DFT results

Within r²SCAN ΔSCF on r²SCAN+rVV10 geometries, clean MgO(100) (remark: its calibration, in a metal, may not carry over) is found to have a core-level Mg 2p3/2 binding energy (interior line, about 2 Å deep, from the vacuum level, calibrated to one measured line) of 53.14 eV.